Calculated properties

[r2SCAN meta-GGA] S-for-Cu substitution at the metastable form of the commensurate interface of Al-terminated θ-phase CuAl2(001) with N-terminated WC-structured TaN(0001), one solute per 1.08 nm² of interface, lattice-matched at 3:15 surface cells with a 15° twist, mismatch strain of 0.1% and -3.7% taken up by TaN (remark: not checked against measurements; an idealized interface, with no sites tried inside the TaN; the clean interface may be only metastable; a lower structure may exist; the fracture surfaces are metastable; a lower, rearranged form isn't counted; may depend strongly on the coverage; the conductor would break within itself first): free-surface segregation energy from its most stable form, off the lattice sites beside an empty Cu site, in bulk CuAl2 (negative if bound) (solute on the CuAl2 fracture surface) = -2.68 eV